First-principles data

- TaNbCu3Al3 in P4mm: AM05 atomic volume 14.5 Å3/atom
- sodium gold hydride (Na2AuH5) in I4mm: TASK m_e* 0.53 mₑ
- titanium tin sulfide (TiSnS4) in I-4: PBEsol lowest zone-center optical phonon frequency (negative if imaginary) 72.10 cm-1
- Nb3Mo2 intermetallic in Fmmm: r2SCAN electronic density of states near the Fermi level (within about 0.4 eV) 0.834 states/eV per atom
- HfSSe in P3m1, -1.5% (0001) biaxial strain: HSE12s theoretical energy band gap 1.15 eV
- ordered LiIn0.75Ga0.25 in P4/mmm: HSE03 theoretical energy band gap 0.00 eV
- Ba3Se2Te in P-3m1: LDA atomic volume 36.0 Å3/atom
- MoCl3 in R-3c: PBEsol+SOC (remark: not the ground state) magnetization M 0.75 μB per atom
- ZnHfN2 in I-42d: r2SCAN average lattice thermal conductivity at 300 K 21.58 W/(m·K), basal-plane (⊥ c) lattice thermal conductivity at T = 300 K 20.83 W/(m·K), lattice thermal conductivity κ_L along c at 300 K 23.09 W/(m·K), directionally averaged lattice thermal conductivity at 300 K without isotope scattering 22.84 W/(m·K)
- aluminum zirconium oxide (Al2ZrO5) in Cmcm, +1% (001) biaxial strain: PBEsol (remark: without LO-TO splitting) ω_max(Γ) 828 cm-1
- ordered LaHf0.25Zr0.75Ge in C2/m: r2SCAN avg. distance from Zr to its 8 NNs 2.971 Å, avg. distance from Hf to its 8 NNs 2.957 Å
- titanium zinc silicide (Ti2ZnSi) in P4/mmm: rMS-RPBEl atomic volume 14.9 Å3/atom